With DFT (r2SCAN), we obtain for a neutral S vacancy (next to 1 Cd, 1 Mg and 2 Zn) in Mg2CdZn3S6 (Cm) (48-atom cell) a mean outward shift of the defect site's first shell of neighbours of -0.174 Å and a largest shift of a host atom of 0.883 Å.

With DFT (r2SCAN), we obtain for Al substituting for In in Ag2In2S3Se (C2) (1 in 12) a calculated widest gap near the Fermi level of 0.829 eV and a calculated gap between filled and empty levels of 0.829 eV.

Calculations on ordered Ba0.5Sr1.5LaO3 (C2, no. 5) with DFT (PBEsol) yield an energy of formation of -2.82 eV per atom.

Calculations on a BiNOTh2(1 0 0) slab (I-4m2, no. 119) (6.1 Å thick) with DFT (PBEsol) yield a work function of 2.63 eV.

Calculations on an Al2C2Hf3Nb(11-20) slab (P3m1, no. 156) (4.8 Å thick) with DFT (r2SCAN) yield a mean distance to the nearest neighbour of 2.292 Å, a distance between the film's outermost nuclei of 3.233 Å and a shortest distance between two atoms of 2.052 Å.

Calculations on Zn_Al in AgAl (Fd-3m, no. 227) (1-in-16 replacement) with DFT (r2SCAN) yield a lattice constant a of 8.070 Å, a mean distance from the doped site to its 12 nearest neighbours of 2.851 Å and a change in volume per atom of -0.259 %.

Calculations on an Ir2NiRu3(11-20) slab (P3m1, no. 156) (4.0 Å thick) with SevenNet-l3i5 (machine-learned potential) yield a surface energy of 2.49 J/m².

Calculations on an Al4Co2Ir(0001) slab (R-3m, no. 166) (19.4 Å thick) with hybrid DFT (HSE06) yield a density of states within about 0.2 eV of the Fermi level of 0.470 states/eV per atom.

Calculations on Va_Ba^× (6-fold site) in Ba4BrHN2 (R-3m, no. 166) (32-atom host supercell, chemical potentials taken from the elemental phases) with hybrid DFT (HSE06) yield a defect formation energy of 3.69 eV.

Calculations on F6NbZn (R-3, no. 148) with DFT (r2SCAN) (remark: doubtful: the average over energy may be far from the value at the Fermi level itself, and can even change the other way) yield a density of states within about 0.4 eV of the Fermi level of 0.975 states/eV per atom.

With MACE-MPA-0 (machine-learned potential), we obtain for an In4NbRh5(1 1 0) slab (P4/mmm, no. 123) (8.6 Å thick) a surface energy of 1.23 J/m².

Calculations on bixbyite indium oxide with DFT (r2SCAN) yield a lattice constant a of 10.16 Å. Measurements on it find a = 10.14 Å (cubic).

Calculations on a MgN6Sc5(0 1 0) slab (C2/m, no. 12) (14.2 Å thick) with DFT (PBEsol) yield a surface energy of 2.82 J/m².

With HSE12s, we obtain for an Ag8MgSn2(1 1 0) slab (C2/m, no. 12) (7.9 Å thick) (remark: doubtful: it includes the strain energy of another functional's geometry) a surface energy of 0.86 J/m².

With DFT (PBEsol), we obtain for Mg_Si (site 2 of 2) in coesite (silica) (C2/c, no. 15) (1-in-8 replacement) a substitution energy of 6.59 eV.

Calculations on Mn_Ir in Bi2IrMg6 (P31m, no. 157) (1-in-6 replacement) with DFT (r2SCAN) yield a density of states within about 0.4 eV of the Fermi level of 0.301 states/eV per atom, a spin polarisation near the Fermi level of -5.28 % and a largest spin moment on one atom of 4.033 μB.